Computed values

Q: What does r2SCAN+rVV10 give for a surface Ti atom (bonded to 6 O; 1.5 Å below the adsorbate-free surface's top heavy atom) beside intact adsorbed EtCOOH on hydroxylated anatase TiO2(001), with 4.7 terminal OH per nm² (coverage 0.78 per nm²) (remark: the real surface's full reconstruction is left out)?
A: The Ti-O bond length (min) is 1.71 Å and the d_max(Ti–O) is 2.58 Å.